Computed values

| formula | method | remark | result |
|---|---|---|---|
| orthorhombic AuSn4(010)/monoclinic BiO2(11-1) interface | r²SCAN+rVV10 | this method failed a lab check: work of separation | ideal work of separation 1.96 J/m^2 |
| tetragonal Cu2ZnGeS4(001) contacted by C49 ZrSi2(010) | r²SCAN+rVV10 with HSE06 band edges | this method failed a lab check: a barrier's change between two metals on one substrate | n-type barrier height 0.494 eV; p-type barrier height 1.17 eV |
| tetragonal ZrAl3(001)/rhombohedral Ni3S2(10-11) interface | r²SCAN+rVV10 | - | ideal work of separation 2.62 J/m^2; shortest interatomic distance across the interface 2.47 angstrom; contact potential difference Φ(film) − Φ(substrate) -0.474 eV |
| tetragonal Ba2PbO4(001) on a hexagonal MoTe2(0001) substrate | r²SCAN+rVV10 with HSE06 band edges | - | Ev(film) - Ev(substrate) -0.445 eV; Ec(film) - Ec(substrate) 0.756 eV |